DFT results

According to DFT-r2SCAN, Al3InNAs3 (space group Cm) has a calculated smallest valence-to-conduction band gap at the same k-point of 0.940 eV.